Computed values

| formula | space group | case | functional | remark | result |
|---|---|---|---|---|---|
| BiFeTiNaO₆ | R3 | - | SevenNet-0 (machine-learned potential) | doubtful: the cell and its end members may not have kept one structure | E_mix (ref. NaFe₂BiO₆ and NaTi₂BiO₆, both R3) 19.37 meV/atom |
| Ca₂STe | R3̄m | - | LC-ωPBE | - | calculated Eg^dir 7.879 eV |
| Ag₈Cu | I4/mmm | - | GFN1-xTB (tight binding) | - | minimum optical phonon frequency ω_min at the Γ point (imaginary modes negative) 75.20 cm-1 |
| KN3 | R-3m | +6.75% shear strain between [1-100] and [11-20] | r2SCAN+D3(BJ)-ATM | - | calculated band gap Eg 4.68 eV |
| Sn₂Pb₂SSe₃ | Pmm2 | ε_[010] = +1.5%, uniaxial | r2SCAN+SOC | - | atomic volume 28.3 Å^3/atom |
| Be (beryllium) | P6₃/mmc | sheared by +3.6% between the [0001] and [112̄0] axes | r2SCAN meta-GGA | - | average DOS within approximately ±0.2 eV of the Fermi level 0.066 states/eV per atom; orientationally averaged unscreened plasma frequency 6.005 eV; orientation-averaged ρλ product 18.49 10⁻¹⁶ Ω m²; strain energy 5.784 meV/atom; shear stress τ 6.491 GPa |
| V₂CPb | P6₃/mmc | lattice parameters set to V₂CSn values | mBEEF | - | average DOS within approximately ±0.2 eV of the Fermi level 0.641 states/eV per atom |
| MoNb₂Ti | Fm3̄m | - | PET-OMAD-S (machine-learned potential) | - | K0 159 GPa |
| AlLuMgO₄ | Imma | ε_[010] = -1%, uniaxial | r2SCAN50 | - | calculated band gap Eg 8.50 eV |
| antifluorite lithium telluride | Fm3̄m | -1.5% (001) biaxial strain, out-of-plane dimension fixed | SevenNet-0 (machine-learned potential) | - | strain energy 1.549 meV/atom; mean in-plane stress (negative in compression) -0.724 GPa |
| Cu₂Ba₂SSe₂ | C2/m | - | HSE06 hybrid DFT | - | calculated band gap Eg 2.00 eV |
| InScN₂ | R3m | - | DFT-LDA | - | hole effective mass (harmonic mean over directions) 0.925 m_0 |
| Zn5NiO6 | C2/m | - | WC | - | magnetic moment 0.17 μB per atom |
| ScTlCl₂F₄ | C2/m | - | TASK | doubtful | hole effective mass (harmonic mean over directions) 1.301 m_0 |
| Li₃Cs₂H₅ | C2/m | - | r2SCAN+D4 | - | electron band mass 0.78 m_0 |
| Ni₅Ti | Cmmm | ε_[001] = -1%, uniaxial | HSE06 hybrid DFT | - | minimum optical phonon frequency ω_min at the Γ point (imaginary modes negative) 168.6 cm-1 |
| Cr₂VS₆ | P3̄1m | - | PBEsol+DMFT | - | maximum long-time d-shell magnetic moment in the paramagnetic phase 2.561 μB; maximum short-time (τ = 0) d-shell moment 2.946 μB |
| Al₂Ni₃Co | P2/m | - | HSE06 hybrid DFT | - | average DOS within approximately ±0.2 eV of the Fermi level 0.268 states/eV per atom; spin polarization near EF -5.03 %; largest local magnetic moment (spin contribution) 2.220 μB |
| AuZn5 | P-62m | -1.5% biaxial strain in the (0001) plane | r2SCAN+rVV10 | - | atomic volume 14.1 Å^3/atom |
| Li₂KSb | R3m | - | MS0 | - | atomic volume 30.3 Å^3/atom |
| SiTe (silicon monotelluride) | Cmc2₁ | -3% (010) biaxial strain, out-of-plane dimension fixed | HSE06+D3(BJ) | without LO-TO splitting | highest Γ-point phonon frequency 574 cm-1 |
| SnPdRh₂ | I4/mmm | - | DFT (PBEsol) | - | electron-phonon resistivity at 300 K 26.8 μΩ·cm |
| AlNbO₄ (aluminum niobate) | Pnc2 | - | TPSS | - | hole effective mass (harmonic mean over directions) 2.021 m_0 |
| CaCo3B | Pm-3m | - | DFT (PBEsol) | - | longitudinal wave speed cL in a polycrystal 6.301 km/s; polycrystalline transverse sound velocity 3.365 km/s; θD from elastic constants 489.0 K |